When Ge substituting for Bi (site 2 of 2) in BaBiO3 in P-1 (1 in 6) is calculated with LDA, the D(E) averaged from about 0.4 eV below to about 0.4 eV above EF is 0.114 states/eV per atom.
When beta-As2Te3 in R-3m is calculated with HSE06+D3(BJ), the computed largest Eg near the Fermi energy is 0.467 eV and the computed electronic gap between occupied and empty levels is 0.467 eV. In experiments on As2Te3 (monoclinic, C2/m), the band gap is 1.0 eV (0 K).
We ran vdW-DF2 on CrBr2 in P42/mnm and found that its net magnetic moment μ is 1.33 μB/atom.
When the (100) surface of TaNb3C2 in Pmn21 (9.2 Å film) is calculated with PET-OMat-S (machine-learned potential), the E_surf is 2.99 J/m^2.
When tungsten on the plutonium site (W(Pu)) in Zn2Pu in Fd-3m, cubic (1 in 8) is calculated with MS-B86bl (remark: doubtful: it includes the strain energy of another functional's geometry), the substitution energy is 2.69 eV.
We ran r2SCAN+D3(BJ)-ATM on S substituting for As (site 2 of 5) in In4Al3P2As5 in P1 (1 in 10) (remark: doubtful) and found that its substitution energy is 0.15 eV.
When the (11-20) surface of Ra2AsI in R-3m (9.8 Å film) is calculated with HSE06, the E_vac − E_CBM is 1.95 eV.
When a (100)-oriented Al2FeMn surface in I-4m2, tetragonal (5.4 Å film) is calculated with HISS (remark: doubtful), the WF is 4.32 eV.
When tellurium on the arsenic site (Te(As)) (site 1 of 2) in Al2Ga2PAs3 in Fmm2, orthorhombic (1 in 12) is calculated with r2SCAN+D3(BJ)-ATM, the substitution energy is 1.35 eV.
We ran r²SCAN on a neutral carbon monovacancy (V(C)) in HfCo2CSi in Cmcm, orthorhombic (30-atom cell, from the pure elements) and found that its E_form is 0.67 eV.
When AlCu3 in P3m1, trigonal is calculated with GGA-PBEsol, the atomic volume is 12.2 Å³/atom.
When gallium on the germanium site (Ga(Ge)) in Y5Ge3 in P63/mcm, hexagonal (1 in 12) is calculated with vdW-DF3-opt2, the D(E) averaged from about 0.4 eV below to about 0.4 eV above EF is 0.643 states/eV per atom.
When lead on the indium site (Pb(In)) (site 2 of 2) in In3AuPd12 in P4/mmm, tetragonal (1 in 6) is calculated with r²SCAN, the D(E) averaged from about 0.4 eV below to about 0.4 eV above EF is 0.742 states/eV per atom.
We ran r²SCAN on neutral antisite platinum on the zirconium sublattice (Pt(Zr)) (14-fold site) in CuPtZr4 in P4/mmm, tetragonal (24-atom cell) and found that its D(E) averaged from about 0.4 eV below to about 0.4 eV above EF is 0.757 states/eV per atom.
When ThPt2Si2 in Fmmm is calculated with HSE06, the atomic volume is 17.8 Å³/atom.
When the (0001) surface of Rh2Cu2Zn3 in R-3m (12.0 Å film) is calculated with r²SCAN, the E_surf is 1.54 J/m^2.
When scandium on the titanium site (Sc(Ti)) in Al8TiHf3 in R3m, rhombohedral (1 in 4) is calculated with HSE06, the D(E) averaged from about 0.4 eV below to about 0.4 eV above EF is 0.273 states/eV per atom.
When neutral interstitial oxygen (O(i)) in Ni4SrSbAs2 in P4/mmm, tetragonal (32-atom cell) is calculated with HSE06, the D(E) averaged from about 0.4 eV below to about 0.4 eV above EF is 0.468 states/eV per atom.
When the (100) surface of AgCuTl2Cl6 in I4/mmm (13.7 Å film) is calculated with r²SCAN, the D(E) averaged from about 0.2 eV below to about 0.2 eV above EF is 0.218 states/eV per atom.
When Co4LaCa in F-43m, cubic is calculated with optB88-vdW, the D(E) averaged from about 0.4 eV below to about 0.4 eV above EF is 1.386 states/eV per atom, the near-EF spin polarization is -51.89 % and the largest local magnetic moment (spin contribution) is 0.979 μB.
When the (001) surface of TiO2 in Pnma (9.0 Å film) is calculated with r²SCAN, the ⟨dNN⟩ is 1.845 angstrom, the film thickness (nucleus to nucleus) is 7.794 angstrom and the minimum distance between any two atoms is 1.789 angstrom.
We ran GGA-PBEsol on tantalum on the gallium site (Ta(Ga)) in Ga2Te5 (digallium pentatelluride) in I4/m, tetragonal (1 in 8) (remark: doubtful: the moment doesn't fit the electron count, so bands are partly filled on this k-mesh) and found that its net spin magnetization integrated over the cell is 1.835 μB and its largest local magnetic moment (spin contribution) is 0.844 μB.
When Pt9Mn2Hf in P4/mmm, tetragonal is calculated with GGA-PBEsol, the bulk modulus B0 is 250 GPa.
When a (010)-oriented HgMgS2 surface in Cm, monoclinic (7.6 Å film) is calculated with HSE06, the computed Eg^dir is 2.618 eV.
We ran AM05 on PtCuMo6 in Pm-3, cubic and found that its θD from elastic constants is 422.6 K.
We ran rev-vdW-DF2 on Hf2ScN3 in P-3m1, trigonal (remark: doubtful: it includes the strain energy of another functional's geometry) and found that its E_f is -2.20 eV per atom.
We ran r²SCAN on a (110)-oriented inverse Heusler CoMn2Sb surface (4.2 Å film) (remark: doubtful: it includes the strain energy of another functional's geometry) and found that its E_surf is 0.41 J/m^2.
When Ga6Pt4La in P-6m2, hexagonal is calculated with r²SCAN, the E_f is -0.84 eV per atom.
We ran LDA on AlInSeS in Pnma, orthorhombic (remark: doubtful: it includes the strain energy of another functional's geometry) and found that its enthalpy of mixing ΔH_mix from the Pnma end members InAlS2 and InAlSe2 is -17.96 meV/atom.
We ran LDA on a (110)-oriented Al5Sc4Mg surface in P4/mmm, tetragonal (4.5 Å film) and found that its D(E) averaged from about 0.2 eV below to about 0.2 eV above EF is 1.049 states/eV per atom.
When Al8P5As3 in Pm, monoclinic is calculated with GGA-PBEsol, the atomic volume is 21.3 Å³/atom.
We ran GGA-PBEsol on the (110) surface of TiRu2Si in Fm-3m (18.9 Å film) and found that its D(E) averaged from about 0.2 eV below to about 0.2 eV above EF is 0.251 states/eV per atom.